Simulation summary

| Formula | System | Functional | Remark | Adsorption energy of the intact molecule, negative when bound [eV] |
|---|---|---|---|---|
| amorphous SiO2 with 4.1×10¹⁴ OH/cm² | trichloro(cyclopentadienyl)hafnium adsorbed on a full inhibitor layer of (dimethylamino)trimethylsilane (bound by SiMe3(NMe2) + H* → SiC3H9* + C2H7N; 2.8 per nm²), less one molecule per cell,, surface cell area 1.45 nm² | r2SCAN+rVV10 | not checked against measurements; one patch of a glass that a learned potential made; the slab has a lower form | -0.75 |